DFT results

1. cubic Laves phase ZrCo2: vdW-DF-cx μ_spin(Zr) 0.00 μB, μ_spin(Co) 0.00 μB
2. B2 ZrCo: B3LYP μ_spin(Zr) 0.32 μB, μ_spin(Co) 1.69 μB
3. ZrCl3 (space group P63/mcm): BEEF-vdW μ_spin(Zr) 0.00 μB
4. AuBe5-type ZrNi5 (space group F-43m, no. 216): vdW-DF3-opt2 μ_spin(Zr) 0.00 μB, μ_spin(Ni) 0.00 μB
5. tetragonal Zr-Co compound Zr2Co (space group I4/mcm, no. 140): optB86b-vdW μ_spin(Zr) 0.00 μB, μ_spin(Co) 0.00 μB